* TaAg6Al5 [Cmmm]: GGA-PBEsol (remark: without LO-TO splitting) top zone-centre optical mode 336 cm^-1
* CO2 [P42/mnm]: GLLB-SC CBM effective mass 0.78 m_0
* SnO [Pca21], uniaxial strain ∥ [100]: +3%: HSE06+BSE median optical transition energy 3.896 eV
* C54H58Si2 [P-1]: PBE0 calculated lowest direct band-gap energy E_dir 1.668 eV
* MgHf4N5 [Immm]: r²SCAN bulk modulus K 255 GPa
* Mg2CdHgSe4 [I-42m]: HSE CBM effective mass 0.15 m_0
* Fe3PtNi2 [P3m1], in the Ru3PtNi2 lattice: MS-PBEl total magnetic moment per atom 1.75 μ_B/atom
* ordered Ga0.875Al0.125S [P3m1]: r²SCAN+D3(BJ) C13 9.64 GPa, C33 35.87 GPa, C44 9.75 GPa, isotropic Poisson ratio (VRH) 0.239